Computed values

crystal, symmetry, case, method, remark, result
monoclinic FeNb2S6, Cc, -, r²SCAN+D3(BJ), -, magnetic moment 0.06 μ_B/atom
Ta6MoW4Cu, Imm2, -, BEEF-vdW, -, average DOS within approximately ±0.4 eV of the Fermi level 0.786 states/eV per atom
orthorhombic Nb3C2N, Immm, -, PET-OMAD-S (machine-learned potential), without LO-TO splitting, highest-frequency Γ mode without LO–TO splitting 637 cm-1
tetragonal MgIr2O6, P-421m, -, r²SCAN, -, average DOS within approximately ±0.4 eV of the Fermi level 0.540 states/eV per atom; E − E(P42/mnm ordering) 73.99 meV/atom
orthorhombic Mg2Cd2S3Se, Cmm2, -, LDA, -, calculated lowest direct band-gap energy E_dir 1.767 eV
Al2GeS, I-42d, -, B1WC, -, calculated energy gap 1.87 eV
rhombohedral LuHfN2, R-3m, -, HSE, -, average DOS within approximately ±0.2 eV of the Fermi level 0.176 states/eV per atom; ⟨vF⟩ 10.63 10⁵ m/s
cubic TiBi, Pm-3m, -, MACE-MPA-0 (machine-learned potential), -, formation energy 0.02 eV atom⁻¹
CdZn7O8, P3m1, +1% biaxial strain in the (11-20) plane, HSE, -, lattice parameter a 3.307 Å; c 21.61 Å; density 5.722 g/cm3; avg. NN distance rNN 2.000 Å; distance from zinc to the closest atom in its first coordination shell 1.977 Å; longest Zn–neighbour distance in the first coordination sphere 2.007 Å
orthorhombic Pt2Al, Pnma, +0.5% (100) biaxial strain, MEAM (force field), -, strain energy 0.760 meV/atom; mean biaxial stress (tension positive) 1.726 GPa
cubic Ca2ScNbO6, Fm-3m, -, MS-PBEl, -, formation energy -3.00 eV atom⁻¹
monoclinic TaRh, P21/m, -, GGA-PBEsol, -, lowest optical phonon frequency at Γ (imaginary shown as negative) 78.06 cm-1